Calculated properties

Rb$_2$Nb$_3$Sn$_5$I (P$\bar{6}$m2, No. 187) | r²SCAN | theoretical E$_{gap}$: 0.0 eV
CuTh$_2$Te$_6$ (Pm, No. 6) | a sum over the Fermi surface (r2SCAN on LDA's structure, without spin-orbit coupling) | average plasma frequency ω$_p$: 3.83 eV | smallest principal plasma frequency: 0.23 eV | highest Drude plasma frequency along any direction: 6.62 eV | √⟨v_F²⟩: 12.56 10⁵ m/s | resistivity × mean free path (ρλ): 42.2 10⁻¹⁶ Ω m² | ρλ along the best axis: 14.1 10⁻¹⁶ Ω m²
Ra$_2$SrCl$_6$ (I4/mmm, No. 139) | r2SCAN+rVV10 | ε$_s$: 7
NaSrBiF$_6$ (P3, No. 143) | r²SCAN | formation energy from the elements: -3.3 eV atom⁻¹